First-principles data

- Sc₄Po₃Te (Pm3̄m, No. 221): DFT (r2SCAN) VRH Poisson's ratio 0.320, polycrystalline longitudinal sound velocity 3.616 km/s, speed of sound (shear waves, polycrystal) 1.862 km/s, Debye temperature from elastic constants 206.0 K
- ZnAl₄As₄S (R3m, No. 160): MS2 theoretical band gap E_g 1.82 eV